## a Ge dangling bond (backed by three O) near the interface of nitrided GeO2 on Ge(001), 5.1 Å into the amorphous GeO2 from interface 1, total charge 0, reaction: Ge• + HCl → Ge-Cl + H
r²SCAN+rVV10 results
remark: one path at one site in one model; the released atom ends up bonded, not free; not checked against measurements
forward barrier: 0.86 eV
reverse barrier: 1.08 eV
reaction energy (final less initial state): -0.22 eV

## V_O near the interface of SiO2 on Si0.75Ge0.25(001), Si0.75Ge0.25 lattice-matched in plane to Si, 2.0 Å into the amorphous SiO2 from interface 1, total charge 0, reaction: Si-Si + NH3 → Si-NH2 + H-Si
r²SCAN+rVV10 results
remark: one path at one site in one model; an end point may not be fully relaxed; may include a change elsewhere in the stack; more than one step, with one saddle converged; not checked against measurements
forward barrier: 0.91 eV